Computed values

1. aqueous-phase acidic hydrolysis of the silicon–nitrogen bond by H3O⁺ in silicon nitride modeled as the Si(NH2)3-NHSi(NH2)3 cluster, 3 additional explicit water molecules, 1 M etchant, associative mechanism: r2SCAN-D4/SMD//B3LYP-D4 (remark: this method missed its lab check; the change with temperature is unreliable; probably overstates the barrier, as another protonated group would leave first; another path, with a much lower barrier, may be taken instead; ωB97M-V's Si-N barriers are far below those from measured etch rates) log10 of the Eyring rate per bond in s⁻¹ (80 °C, 1 mol/L of etchant) 5.4, log10 of the Eyring rate per bond in s⁻¹ (160 °C, 1 mol/L of etchant) 6.9
2. aqueous-phase acidic hydrolysis of the silicon–nitrogen bond by H3O⁺ in silicon nitride modeled as the Si(NH2)2(OH)-NH2 cluster, 3 additional explicit water molecules, 1 M etchant, associative mechanism: LC-ωPBE-D3(BJ)/SMD//B3LYP-D4 (remark: this method missed its lab check; the change with temperature is unreliable; ωB97M-V's Si-N barriers are far below those from measured etch rates) log10 of the Eyring rate per bond in s⁻¹ (80 °C, 1 mol/L of etchant) 7.3, log10 of the Eyring rate per bond in s⁻¹ (160 °C, 1 mol/L of etchant) 8.6
3. the aqueous cleavage of the Si-N bond of Si(NHSiH3)F2-NHSiH3 (a cluster model of silicon nitride) by water (helped by H3PO4), 3 further explicit waters, etchant at 1 mol/L, associative path: PBE0-D3(BJ)/SMD//B3LYP-D4 (remark: this method missed its lab check; the change with temperature is unreliable; ωB97M-V's Si-N barriers are far below those from measured etch rates) log10 of the Eyring rate per bond in s⁻¹ (80 °C, 1 mol/L of etchant) 3.4, log10 of the Eyring rate per bond in s⁻¹ (160 °C, 1 mol/L of etchant) 4.9
4. Si–H bond cleavage in the silicon cluster model SiH(SiH3)2-H by OH⁻ in aqueous solution, no further explicit waters, etchant at 1 mol/L, associative path: PBE0-D3(BJ)/SMD//B3LYP-D4 (remark: this method missed its lab check; the change with temperature is unreliable; with so few waters the separated reactants lie too high, so the etchant seems too reactive) log10 of the Eyring rate per bond in s⁻¹ (80 °C, 1 mol/L of etchant) 6.7
5. aqueous cleavage of the Si-O bond of Si(OH)2-O in the ring Si(OH)2O(SiH2O)2 (a cluster model of strained SiO2) by HF with H3O⁺, extra explicit H2O: 3, etchant: 1 mol/L, preassociated, mechanism: associative: LC-ωPBE-D3(BJ)/SMD//B3LYP-D4 (remark: this method missed its lab check; the change with temperature is unreliable) log10 of the Eyring rate per bond in s⁻¹ (80 °C, 1 mol/L of preassociated etchant) 1.5
6. aqueous-phase scission of the silicon–oxygen bond in Si(OH)2F-OSiH3 (a molecular model for SiO2) by the HF2⁻ ion, 3 additional explicit water molecules, 1 M etchant, associative mechanism: r2SCAN-D4/SMD//B3LYP-D4 (remark: this method missed its lab check; the change with temperature is unreliable) log10 of the Eyring rate per bond in s⁻¹ (80 °C, 1 mol/L of etchant) 6.6
7. H3O⁺-mediated Ga–Sb bond hydrolysis in GaCl2(H2O)–SbH2 (GaSb cluster model) in aqueous solution, with 3 extra water molecules treated explicitly, 1 mol L⁻¹ etchant, via hydrolysis: LC-ωPBE-D3(BJ)/SMD//B3LYP-D4 (remark: this method missed its lab check; the change with temperature is unreliable; the metal has fewer neighbors than in many solids, so may react far more easily than its film; the metal may hold too few waters; ωB97M-V's barriers on metals are below measured ones) log10 of the Eyring rate per bond in s⁻¹ (80 °C, 1 mol/L of etchant) 0.3, log10 of the Eyring rate per bond in s⁻¹ (160 °C, 1 mol/L of etchant) 0.8
8. aqueous cleavage of the Si-H bond of SiH(SiH3)2-H (a cluster model of silicon) by HO2⁻ (keeping its O-O bond), 3 additional explicit water molecules, 1 M etchant, associative mechanism: ωB97M-V/C-PCM//B3LYP-D4 (remark: this method missed its lab check; the change with temperature is unreliable) log10 of the Eyring rate per bond in s⁻¹ (80 °C, 1 mol/L of etchant) 1.2
9. breaking of the Si-Ge bond in a cluster model of SiGe, SiH(GeH3)F-GeH3, on reaction with HF in the aqueous phase, 3 additional explicit water molecules, 1 M etchant, associative mechanism: LC-ωPBE-D3(BJ)/SMD//B3LYP-D4 (remark: this method missed its lab check; the change with temperature is unreliable; ωB97M-V's barriers for Ge and SiGe are far above those from measured etch rates) log10 of the Eyring rate per bond in s⁻¹ (80 °C, 1 mol/L of etchant) -3.3
10. aqueous oxidation of the Si-H bond of SiH(SiH3)2-H (a cluster model of silicon) by H2O2 with NH3, nonconcerted oxidation, 3 additional explicit H₂O, 1 M preformed etchant complex: DLPNO-CCSD(T)/CBS//B3LYP-D4 plus ωB97M-V/SMD solvation (remark: this method missed its lab check; the change with temperature is unreliable) log10 of the Eyring rate per bond in s⁻¹ (80 °C, 1 mol/L of preassociated etchant) -4.1
11. Si-Si bond hydrolysis (Si cluster model: Si(SiH3)(OH)2-SiH3, assisting ion: F⁻, solvent: water), 3 additional explicit water molecules, 1 M etchant, associative mechanism: r2SCAN-D4/SMD//B3LYP-D4 (remark: this method missed its lab check; the change with temperature is unreliable) log10 of the Eyring rate per bond in s⁻¹ (80 °C, 1 mol/L of etchant) 1.1
12. aqueous SiH3-H + F⁻ reaction (Si–H scission), 3 additional explicit water molecules, 1 M etchant, associative mechanism: LC-ωPBE-D3(BJ)/SMD//B3LYP-D4 (remark: this method missed its lab check; the change with temperature is unreliable) log10 of the Eyring rate per bond in s⁻¹ (80 °C, 1 mol/L of etchant) -5.0
13. Si–O bond cleavage in Si(OH)2F-OSi(OH)3 (a cluster model of SiO2) by aqueous NH2OH attacking through its O atom, 3 additional explicit water molecules, 1 M etchant, associative mechanism: r2SCAN-D4/SMD//B3LYP-D4 (remark: this method missed its lab check; the change with temperature is unreliable) log10 of the Eyring rate per bond in s⁻¹ (80 °C, 1 mol/L of etchant) 1.4
14. the aqueous cleavage of the Si-O bond of Si(CH3)(OH)2-OSi(OH)3 (a cluster model of a low-k organosilicate) by OH⁻, 3 further explicit waters, etchant at 1 mol/L, associative path: ωB97M-V/C-PCM//B3LYP-D4 (remark: this method missed its lab check; the change with temperature is unreliable) log10 of the Eyring rate per bond in s⁻¹ (80 °C, 1 mol/L of etchant) 3.7
15. breaking of the Si-N bond in a cluster model of SiCN, Si(CH3)(NH2)2-NHSiH3, on reaction with F⁻ in the aqueous phase, 3 additional explicit water molecules, 1 M etchant, associative mechanism: ωB97M-V/C-PCM//B3LYP-D4 (remark: this method missed its lab check; the change with temperature is unreliable; ωB97M-V's Si-N barriers are far below those from measured etch rates) log10 of the Eyring rate per bond in s⁻¹ (80 °C, 1 mol/L of etchant) -3.3
16. aqueous oxidation of the Si-Si bond of SiH2(OH)-Si(SiH3)2GeH3 (a cluster model of SiGe) by peracetic acid, stepwise oxidation mechanism, 3 additional explicit waters, etchant concentration 1 mol/L: LC-ωPBE-D3(BJ)/SMD//B3LYP-D4 (remark: this method missed its lab check; the change with temperature is unreliable) log10 of the Eyring rate per bond in s⁻¹ (80 °C, 1 mol/L of etchant) -3.2